{"compound": "bare Mo(110) versus amorphous SiO2 with 4.1 F per nm²", "system": "initial uptake of MoCl5 after the inhibitor aniline (100 Pa; a full layer wherever it stays), precursor at 10 Pa", "method": "transition-state theory on rev-vdW-DF2//r2SCAN+rVV10 (no better than guessing on published processes)", "remark": "this method missed its lab check on sticking probabilities; first steps on ideal surfaces, not a film's selectivity; one patch of a glass that a learned potential made; the limits are for a further step that takes 1 s or no time; the slab has a lower form; this approach missed its lab check on selectivity", "lower limit of log10 of the uptake rate on Mo(110) over that on fluorinated SiO2 (250 °C)": 8.7, "lower limit of log10 of the uptake rate on Mo(110) over that on fluorinated SiO2 (400 °C)": 6.7, "lower limit of log10 of the uptake rate on Mo(110) over that on fluorinated SiO2 (550 °C)": 5.5, "upper limit of log10 of the uptake rate on Mo(110) over that on fluorinated SiO2 (250 °C)": 15.2, "upper limit of log10 of the uptake rate on Mo(110) over that on fluorinated SiO2 (400 °C)": 12.5, "upper limit of log10 of the uptake rate on Mo(110) over that on fluorinated SiO2 (550 °C)": 12.6}